First-principles data

* La3Pd4Cu4 [Immm], +0.5% uniaxial strain along [100]: HSE volume 19.9 Å^3/atom
* Ru$_{2}$As$_{2}$TeSe [P-1], under 6 GPa: r²SCAN volume 18.2 Å^3/atom
* zinc-blende BeTe: LDA volume 21.6 Å^3/atom
* Hf2ZrS4Te2 [P-3m1]: vdW-DF3-opt2 volume 24.5 Å^3/atom